Computed values

Calculations on AgSc₂NaO₄ (space group No. 12) with SevenNet-0 (machine-learned potential) yield a lowest optical phonon frequency at Γ (imaginary shown as negative) of 61.19 cm^-1.
Calculations on ordered PbS₀.₅Se₀.₅ (space group No. 166) (+1% isotropic strain within the (112̄0) plane) with DFT-PBE yield a volume per atom of 28.9 Å³ per atom.